Simulation summary

Co₆PtGe₄ (P3m1, no. 156) / SevenNet-0 (machine-learned potential) / Voigt–Reuss–Hill shear modulus 20.95 GPa / aggregate Young's modulus Y (VRH) 59.76 GPa / elastic stiffness constant C11 181.6 GPa / elastic stiffness constant C12 152.0 GPa / elastic stiffness constant C13 101.4 GPa / elastic stiffness constant C33 164.0 GPa
Hf₂ReRh (P4/mmm, no. 123), constrained to the Hf₂MnRh lattice / PET-OMat-S (machine-learned potential) / Voigt–Reuss–Hill shear modulus 100.6 GPa / aggregate Young's modulus Y (VRH) 265.5 GPa / elastic stiffness constant C11 385.3 GPa / elastic stiffness constant C12 197.2 GPa / elastic stiffness constant C13 163.6 GPa / elastic stiffness constant C33 387.2 GPa
Ag₃TlTiS₄ (P4̄3m, no. 215) / PET-OMAD-S (machine-learned potential) / Voigt–Reuss–Hill shear modulus 3.75 GPa / aggregate Young's modulus Y (VRH) 10.91 GPa / elastic stiffness constant C11 61.41 GPa / elastic stiffness constant C12 32.30 GPa / elastic stiffness constant C44 0.75 GPa / Poisson's ratio (Voigt–Reuss–Hill average) 0.457
SrLi₄Ge₃ (P4/mmm, no. 123) / MACE-MPA-0 (machine-learned potential) / Voigt–Reuss–Hill shear modulus 15.52 GPa / aggregate Young's modulus Y (VRH) 38.36 GPa / elastic stiffness constant C11 46.14 GPa / elastic stiffness constant C12 19.03 GPa / elastic stiffness constant C13 14.62 GPa / elastic stiffness constant C33 33.22 GPa
Cs₂CdF₄ (I4/mmm, no. 139) / r2SCAN / Voigt–Reuss–Hill shear modulus 14.90 GPa / aggregate Young's modulus Y (VRH) 39.63 GPa / elastic stiffness constant C11 73.82 GPa / elastic stiffness constant C12 22.03 GPa / elastic stiffness constant C13 23.48 GPa / elastic stiffness constant C33 64.56 GPa
V3Ir3Ge2Si (P-62m) / PET-OMat-S (machine-learned potential) / Voigt–Reuss–Hill shear modulus 84.57 GPa / aggregate Young's modulus Y (VRH) 219.6 GPa / elastic stiffness constant C11 315.4 GPa / elastic stiffness constant C12 123.8 GPa / elastic stiffness constant C13 130.1 GPa / elastic stiffness constant C33 246.2 GPa
LiHg2GaTe4 (I-4) / r2SCAN / Voigt–Reuss–Hill shear modulus 14.33 GPa / aggregate Young's modulus Y (VRH) 37.76 GPa / elastic stiffness constant C11 46.59 GPa / elastic stiffness constant C12 29.22 GPa / elastic stiffness constant C13 27.90 GPa
Ag₅CuO₂Te (P4/mmm, no. 123) / MACE-MPA-0 (machine-learned potential) / Voigt–Reuss–Hill shear modulus 4.63 GPa / aggregate Young's modulus Y (VRH) 13.54 GPa / elastic stiffness constant C11 77.52 GPa / elastic stiffness constant C12 46.57 GPa / elastic stiffness constant C13 51.06 GPa / elastic stiffness constant C33 66.31 GPa
CoAl₈ (I4/mmm, no. 139) / EAM (force field) (remark: doubtful: the cell is unstable against strain in DFT) / Voigt–Reuss–Hill shear modulus 36.55 GPa / aggregate Young's modulus Y (VRH) 96.30 GPa / elastic stiffness constant C11 138.1 GPa / elastic stiffness constant C12 54.56 GPa / elastic stiffness constant C13 69.20 GPa / elastic stiffness constant C33 129.0 GPa
MgZrIrAl (F4̄3m, no. 216) / MACE-MPA-0 (machine-learned potential) / Voigt–Reuss–Hill shear modulus 63.85 GPa / aggregate Young's modulus Y (VRH) 168.8 GPa / elastic stiffness constant C11 197.4 GPa / elastic stiffness constant C12 137.6 GPa / elastic stiffness constant C44 105.5 GPa / Poisson's ratio (Voigt–Reuss–Hill average) 0.322
Y2Pt2O5 (P42/m) / PBEsol / Voigt–Reuss–Hill shear modulus 51.35 GPa / aggregate Young's modulus Y (VRH) 139.4 GPa / elastic stiffness constant C11 228.7 GPa / elastic stiffness constant C12 111.0 GPa / elastic stiffness constant C13 122.1 GPa
CoIrSi (P6₃/mmc, no. 194) / SevenNet-l3i5 (machine-learned potential) / Voigt–Reuss–Hill shear modulus 70.20 GPa / aggregate Young's modulus Y (VRH) 194.4 GPa / elastic stiffness constant C11 349.0 GPa / elastic stiffness constant C12 256.9 GPa / elastic stiffness constant C13 214.6 GPa / elastic stiffness constant C33 457.7 GPa
AuAg₃ (Pmm2, no. 25) / r2SCAN / Voigt–Reuss–Hill shear modulus 29.82 GPa / aggregate Young's modulus Y (VRH) 82.32 GPa / Poisson's ratio (Voigt–Reuss–Hill average) 0.380 / longitudinal wave velocity of the polycrystalline aggregate 3.524 km/s / polycrystalline shear wave velocity 1.550 km/s / Debye temperature derived from elastic moduli 201.0 K
TaFeNi₂ (P4/mmm, no. 123) / PET-OMat-S (machine-learned potential) / Voigt–Reuss–Hill shear modulus 104.3 GPa / aggregate Young's modulus Y (VRH) 265.6 GPa / structural energy difference relative to the Amm2 form -12.77 meV/atom / Poisson's ratio (Voigt–Reuss–Hill average) 0.274 / longitudinal wave velocity of the polycrystalline aggregate 5.289 km/s / polycrystalline shear wave velocity 2.954 km/s
ZrPtSSe₃ (Pm, no. 6) / MACE-MPA-0+D3(BJ) (machine-learned potential) / Voigt–Reuss–Hill shear modulus 19.92 GPa / aggregate Young's modulus Y (VRH) 51.96 GPa / Poisson's ratio (Voigt–Reuss–Hill average) 0.304
KNiO6I (P312) / LDA+U / Voigt–Reuss–Hill shear modulus 32.16 GPa / aggregate Young's modulus Y (VRH) 83.57 GPa / elastic stiffness constant C11 178.1 GPa / elastic stiffness constant C12 84.36 GPa / elastic stiffness constant C13 34.21 GPa